{"compound": "6H-Ba4Ta2O9", "space_group": "P63/m, No. 176", "method": "SevenNet-0 (machine-learned potential)", "formation energy per atom [eV/atom]": -3.01}
{"compound": "TiWRu3Co2Ni", "space_group": "I212121, No. 24", "method": "PET-OMat-S (machine-learned potential)", "formation energy per atom [eV/atom]": -0.17}